* second transition state in the aqueous oxidation of the In-P bond of In(OH)2(H2O)-PH2 (a cluster model of InP) by H2O2 with H3O⁺, 3 further explicit waters, etchant at 1 mol/L, its parts already together, multistep oxidation; at this point: In-O forms: ωB97M-V/SMD//B3LYP-D4 In-P Wiberg bond order (bond to the leaving group) 0.63, intrinsic atomic orbital charge on the central In 1.43 e, intrinsic atomic orbital charge on the leaving P 0.80 e, In-O Wiberg bond order (forming bond) 0.11
* TS1 of aqueous In-P oxidation by H2O2 in the InP cluster model In(OH)2(H2O)-PH2, 1 further explicit water, etchant at 1 mol/L, multistep oxidation; at this point: P-O forms, O-O breaks and H transfer: ωB97M-V/SMD//B3LYP-D4 (remark: probably too high, as this functional overestimates saddles with a long O-O bond) In-P Wiberg bond order (bond to the leaving group) 0.78, intrinsic atomic orbital charge on the central In 1.37 e, intrinsic atomic orbital charge on the leaving P -0.07 e